Simulation summary

[DD-PBE0 on HSE06 geometries] diamond cubic Si (Fd-3m), Ir in an interstitial position (Ir_i), charge 0, spin 1/2, about Cs symmetry, nucleus: Si with 4 Si at 2.33 to 2.37 Å, 2.33 Å from the atom with the most spin (remark: the isotropic part lacks core polarization): isotropic part of the ²⁹Si hyperfine tensor = 8.00 MHz, ²⁹Si dipolar hyperfine coupling T (A∥ = a_iso + 2T) = 0.46 MHz
[r2SCAN+rVV10] Ag cluster with 5 atoms on Mo(110), adsorbed without reacting with the surface (remark: this method missed its lab check): energy of the heaped or upright form less the flat-lying form = 0.97 eV
[r2SCAN+rVV10 with PBEsol's Born charges and ε∞] anatase TiO2 co-doped with 1 Ga substituting for Ti and 1 interstitial Li per 16 formula units, lowest-energy config. found, stress = 0, SG C2, ideal anatase axes, a ≤ b, single domain, const. strain, T = 0 K (remark: this method missed its lab check): b-axis large-signal dielectric constant κ for a ±1 MV/cm field swing = 58.1, induced polarization along b at 1 MV/cm (stiffer sense) = 5.03 μC/cm², dielectric energy density at 1 MV/cm applied in the less easily polarised sense of the b axis = 2.50 J/cm³, b-axis polarisation at 1 MV/cm relative to zero field (softer sense) = 5.07 μC/cm², ESD at 1 MV/cm along b (softer bias polarity) = 2.53 J/cm³
[HSE06-D3(BJ)//r2SCAN+rVV10] surface-chlorinated monoclinic HfO2(-111) (Cl coverage: 9.2 atoms/nm²), reaction Hf(acac)* + 3 Cl* → Hf vacancy + HfCl3(acac)(g) at a top Hf atom (originally bonded to 4 O and 3 Cl), A = 1.31 nm² per surface cell (remark: not checked against measurements; includes the strain of a crowded layer; may include a rearrangement of the surface): energy cost of releasing the etch product from the surface into the gas phase = 2.36 eV
[ωB97M-V//ωB97X-D3(BJ)] gas-phase dissociative ionization e⁻ + Hguan → guan + H⁺ + 2 e⁻, parent molecule: N,N'-diisopropyl-N'',N''-dimethylguanidine, guan: the neutral radical of the N,N'-diisopropyl-2-dimethylamidoguanidinato ligand: thermochemical threshold Eth(0 K) = 17.58 eV
[RPBE//rev-vdW-DF2] Al3Ti (I4/mmm), (103)-oriented surface, outer planes as cut: Al/Ti/Al/Al at depths of 0.0/0.6/1.1/1.7 Å, axes: 3.8 × 3.8 × 8.6 Å (remark: not checked against measurements): work function φ = 4.05 eV
[HSE06 on r2SCAN+rVV10 geometries] Sr-doped 180° (010) domain wall (Sr on the Zr site) in the polar orthorhombic Pca2_1 phase of ZrO2, Pbca-type wall (tetragonal X2⁻ mode changes sign, polar layers in register), net charge -2, defect at fractional position (0, 0, 0) of the nonpolar parent, wall area 54 Å² per defect, wall migration by the shift-across path (O crosses the cation plane) (remark: not checked against measurements): domain-wall motion barrier without the defect, for the same wall area = 0.768 eV
[r2SCAN-D4//ωB97X-D3(BJ)] ionizing electron–C2F5COF collision producing C2F5 + FCO⁺ + 2e in the gas phase, parent molecule: pentafluoropropionyl fluoride: thermochemical threshold Eth(0 K) = 12.92 eV
[r2SCAN with spin–orbit coupling + Boltzmann transport with a constant mean free path] rock-salt LaS (Fm-3m), r²SCAN geometry (remark: the same calculation in r2SCAN missed its lab check; without dispersion, so weakly bound layers or chains may lie too far apart): apparent charge-carrier density from the modulus of the mean Hall constant at 295 K = 2.34 ×10²² cm⁻³, 295 K Hall mobility per nm of MFP = 2.35 cm²/Vs
[r2SCAN with HSE06 band edges] CuAu-ordered AlAs2Ga (P-4m2), Pt substituting for Ga (PtGa), chemically ordered alloy, growth conditions giving the lowest formation energy, Δμ(Pt) = -1.24 eV, Δμ(Ga) = -0.64 eV with respect to elemental Pt and Ga (remark: the defect may not keep this charge in a larger cell; not checked against measurements): formation energy E_f of the defect with charge +3 for a Fermi level at the top of the valence band = 3.07 eV
[PBE0-D3(BJ)//ωB97X-D3(BJ)] gas-phase dissociative ionization e⁻ + Co(allyl)(CO) → Co(allyl) + CO⁺ + 2 e⁻ (remark: not checked against measurements): thermochemical threshold Eth(0 K) = 16.01 eV
[r2SCAN + T-matrix and Boltzmann transport] wurtzite OZn (P6_3mc), Li substituting for Zn (LiZn), -1 charge state, 1 × 10²⁰ defects per cm³, excluding phonon scattering by free carriers (remark: this method missed its lab check on dopants that give free carriers; the defect's scattering is probably a little low): mean phonon-defect scattering rate at 1.5 THz (force-constant perturbation only) = 0.50 ns⁻¹, mean phonon-defect scattering rate at 2 THz (force-constant perturbation only) = 1.5 ns⁻¹, mean phonon-defect scattering rate at 3 THz (force-constant perturbation only) = 17 ns⁻¹, mean phonon-defect scattering rate at 4 THz (force-constant perturbation only) = 15 ns⁻¹
[B2GP-PLYP-D3(BJ)//ωB97X-D3(BJ)] gas-phase dissociative ionization e⁻ + GaMe2(OiPr) → GaMe(OiPr) + CH3⁺ + 2 e⁻ (remark: not checked against measurements): thermochemical threshold Eth(0 K) = 12.92 eV
[PBEsol + dilute-defect thermodynamics with r2SCAN vibrations] Al3Zr (Pm-3m), Zr-on-Al antisite defect (ZrAl) (remark: not checked against measurements): log10 of the equilibrium defect concentration per lattice site at 400 °C in the stoichiometric crystal = -6.3, log10 of the equilibrium defect site fraction (per lattice site) at 400 °C, 0.2 at.% Al excess = -10.7, log10 of the equilibrium defect site fraction (per lattice site) at 400 °C, 0.2 at.% Zr excess = -2.7
[r2SCAN] a-InGaZnO4 at a low density of 5.24 g/cm³, Ga atom (bonded to 4 O; 3.30 Å from the defect) at interstitial H (charge +1; as a hydroxyl; nearest metals Zn at 2.5 Å, Zn at 2.5 Å, In at 2.8 Å, In at 2.8 Å and Ga at 2.9 Å) (remark: such values missed their lab check; a learned potential made the glass; includes a lasting rearrangement of the glass): nuclear quadrupole coupling constant C_Q of ⁷¹Ga = 17.2 MHz, quadrupolar asymmetry = 0.21
[transition-state theory on rev-vdW-DF2//r2SCAN+rVV10] amorphous SiO2 with 4.1 OH/nm², (1,3-cyclohexadiene)(p-cymene)ruthenium adsorbed on a full inhibitor layer of (dimethylamino)trimethylsilane (bound by SiMe3(NMe2) + H* → SiC3H9* + C2H7N; 2.8 per nm²), less one molecule per cell,, in-plane cell area 1.45 nm², pressure of the gas 10 Pa (remark: not checked against measurements; one patch of a glass that a learned potential made; the slab has a lower form; with estimated vibrations): log10(equilibrium coverage) of the molecularly adsorbed species at 250 °C, as a fraction of sites and with reactions neglected = -8.3
[r2SCAN+rVV10] antipolar orthorhombic (Pbca) HfO2 with uncompensated vacancies on 1.56% of the O sites, clamped to the polar phase's (001) plane at -2% biaxial strain, in its own lowest orientation, Hf32O63 cell (remark: not checked against measurements): energy above the polar Pca2_1 film = -49.1 meV per formula unit
[r2SCAN+rVV10 on rescaled rev-vdW-DF2 geometries] outdiffusion of nitrogen at the NiSi2(111) surface with Si termination, 2.0 N/nm², most stable site at 2.58–5.16 Å depth → most stable site at depth ≤ 2.58 Å (remark: not checked against measurements; a whole plane shifted sideways, so it may depend on the slab's size; a lower minimum on the inner side makes the barrier from there higher): Ea (overall, without ZPE) = 0.48 eV
[PBEsol] RP Ca2ZrO4, stress-free, space group Pbca (remark: not checked against measurements): lowest Γ-point optical phonon frequency (28-atom cell, no LO-TO splitting) = 80 cm⁻¹, ω_max(Γ) (optical modes, 28-atom cell, no LO-TO splitting) = 722 cm⁻¹
[r2SCAN] AlRu (Pm-3m), self-supporting film (orientation (100), thickness 1.04 nm), 7-atomic-layer slab, Al termination on both surfaces, ordered O overlayer adsorbed on the upper one at a coverage of 5.6 atoms/nm² (remark: not checked against measurements): oxygen adsorption energy ΔE_ads per adatom (referenced to ½ O2, negative if favorable, without zero-point correction) = -3.29 eV
[LAK on r2SCAN geometries] In-Ga-Zn oxide (amorphous, 3:1:2 metal atomic ratio), O atom (bonded to 4 In at 2.18 to 2.32 Å), pristine structure from quench run 2 (remark: such values missed their lab check; a learned potential made the glass): ¹⁷O quadrupole coupling C_Q (eQV_zz/h) = -2.16 MHz
[DD-r2SCAN + one-dimensional multiphonon theory with HSE06 coupling] zinc-blende SiGe (F-43m), Mn on Si's site, an ordered alloy, net spin 4 μB at charge -1 and 5 μB at charge -2 (remark: other routes probably dominate; such values missed their lab check badly, and real capture can be far faster): electron capture cross-section σn at room temperature via direct multiphonon emission, defect charge q = -1 before capture = 3.7e-21 cm²
[PBEsol on HSE06 geometries] GaN/SiO2 heterostructure formed on the polar surfaces of GaN, interstitial H (charge -1; 3.7 Å into the amorphous SiO2 from the interface at the N face (000-1) of GaN; nearest its centre are H at 0.0 Å, Ga at 1.5 Å and O at 2.8 Å) in a stack (remark: atoms' shifts narrowly missed their lab check; one small model of the interface): initial-state Ga 2p BE with the defect minus that without it, for one atom 1.5 Å from the defect center = -1.19 eV, initial-state O 1s BE with the defect minus that without it, for one atom 2.8 Å from the defect center = -0.99 eV, defect-induced ΔEB(O 1s) (initial state, one atom 2.9 Å from the defect center, 3rd highest of 3 distinct values there) = -0.85 eV, defect-induced O 1s BE shift without final-state effects (one atom 2.9 Å from the defect center, 2nd highest signed value of the 3 site types there) = -0.78 eV, initial-state ΔBE(O 1s) due to the defect (single atom, highest ΔBE of 3 site types 2.9 Å from defect center) = -0.17 eV, defect-induced O 1s BE shift without final-state effects (one atom 3.1 Å from the defect center, lower signed value of the 2 site types there) = -0.66 eV
[r2SCAN+rVV10//rev-vdW-DF2] CH2CH(ads) on Si-terminated TiSi2(111), C54 phase (remark: the same calculation in rev-vdW-DF2 missed its lab check): E_f (vs. CH4(g), H2(g)) = 1.95 eV